Calculated properties

| formula | system | theory | result |
|---|---|---|---|
| post-reactive complex for WH3(O)Cl + SiH4 → WH4(O) + SiH3Cl (ligand exchange, gas phase) | singlet | ωB97X-V | scissile W–Cl bond distance 4.33 Å; W-Cl MBO (bond broken on reaction) 0.03; scissile Si–H bond distance 1.94 Å; Si-H MBO (bond broken on reaction) 0.28; distance between the W and H atoms that become bonded in the reaction 1.76 Å; MBO(W–H) for the bond formed during the reaction 0.65 |
| reaction of WCl4I with HI to form WCl3I2 and HCl in the gas phase | - | ωB97X-D3(BJ) | length of the reacting W–Cl bond in the first reactant 2.30 Å; W–Cl Mayer bond order in the first reactant (reacting bond) 1.10; q(W) (Hirshfeld, reactant 1) 0.45 e; second reactant's reacting H–I bond length 1.61 Å; second-reactant Mayer bond order for the H–I bond that undergoes reaction 0.99 |